DFT results

## α-ZrNCl (space group Pmmn), two-dimensional structure, 2 layers
HSE06+D3(BJ) results
electron affinity (EA): 4.26 eV

## diamond cubic Si (space group Fd-3m), (311) surface, 13.1 Å film, hydrogen-capped
HSE06 results
electron affinity (EA): 3.59 eV

## Mg2ZnTe3 (010) surface (space group Cc), 13.4 Å film
HSEsol results
electron affinity (EA): 3.29 eV

## stishovite (SiO2), (100) face, 8.4 Å film
PBEsol results
electron affinity (EA): 3.95 eV
experimental value: SiO2 (phase not stated): electron affinity = 0.9 eV